Computed values

When a C atom (in CH3N; bonded to 3 H and N) of the adsorbed product of the step NMe2* → NMe* + CH3* (earlier: NMe2 is adsorbed alone) on clean Ru(0001) (coverage = 0.99/nm2) is calculated with r2SCAN on r2SCAN+rVV10 geometries (remark: the product may have lower forms), the Bader atomic charge q(C) in the electronic ground state is 0.32 e, the atoms-in-molecules (AIM) charge on C with the core vacancy present and its charge counted is -0.76 e and the Bader electron gain ΔN of the adsorbate in response to core ionization (overestimates the transferred charge) is 0.59. When a C atom (in C3H6O; bonded to 3 H and C; C-C 1.51 Å) of reacted acetone (inserted into a surface Si-O bond) on amorphous SiO$_2$ bearing 4.1 fluorine atoms per square nanometer (coverage = 0.69/nm2) is calculated with r2SCAN on r2SCAN+rVV10 geometries (remark: one small patch, and a learned potential made the glass; the surface is metastable, as it has a lower form; other products may be lower), the Bader atomic charge q(C) in the electronic ground state is 0.04 e, the atoms-in-molecules (AIM) charge on C with the core vacancy present and its charge counted is -1.11 e and the Bader electron gain ΔN of the adsorbate in response to core ionization (overestimates the transferred charge) is 0.15. We ran r2SCAN on r2SCAN+rVV10 geometries on a C atom (bonded to 2 H and 2 C; 4.2 Å above the adsorbate-free surface's top heavy atom) of intact adsorbed HexSH on bare Mo(110) (coverage 0.89 per nm²) (remark: at best metastable, as a reacted form is lower) and found that its Bader atomic charge q(C) in the electronic ground state is 0.07 e. When a C atom (bonded to 3 H and C; one of 2 alike) of intact adsorbed acetylacetone (enol) on hydroxylated monoclinic HfO2(-111), with 2.3 terminal OH and 2.3 bridging OH per nm² (coverage 0.76 per nm²) is calculated with r2SCAN on r2SCAN+rVV10 geometries (remark: at best metastable, as a reacted form is lower; a bond of the surface opens), the Bader atomic charge q(C) in the electronic ground state is 0.09 e, the atoms-in-molecules (AIM) charge on C with the core vacancy present and its charge counted is -1.07 e, the Bader electron gain ΔN of the adsorbate in response to core ionization (overestimates the transferred charge) is 0.18 and the peak-to-peak variation of the initial-state carbon 1s shift among like atoms is 0.29 eV. We ran r2SCAN on r2SCAN+rVV10 geometries on a C atom (bonded to 3 H and N; one of 2 alike) of intact adsorbed SiMe3(NMe2) on amorphous Al$_2$O$_3$ bearing 7.2 fluorine atoms per square nanometer (coverage = 0.90/nm2) (remark: one small patch, and a learned potential made the glass; the surface is metastable, as it has a lower form; a bond of the surface opens) and found that its Bader atomic charge q(C) in the electronic ground state is 0.21 e, its atoms-in-molecules (AIM) charge on C with the core vacancy present and its charge counted is -0.81 e, its Bader electron gain ΔN of the adsorbate in response to core ionization (overestimates the transferred charge) is 0.08 and its peak-to-peak variation of the initial-state carbon 1s shift among like atoms is 0.33 eV. When a C atom (bonded to 3 H and C; C-C 1.53 Å; one of 2 alike) of intact adsorbed AlEt3 on bare Si(100) p(2×2) surface with tilted dimers (coverage = 0.85/nm2) is calculated with r2SCAN on r2SCAN+rVV10 geometries (remark: at best metastable, as a reacted form is lower), the Bader atomic charge q(C) in the electronic ground state is 0.05 e, the atoms-in-molecules (AIM) charge on C with the core vacancy present and its charge counted is -1.11 e, the Bader electron gain ΔN of the adsorbate in response to core ionization (overestimates the transferred charge) is 0.12 and the peak-to-peak variation of the initial-state carbon 1s shift among like atoms is 0.27 eV.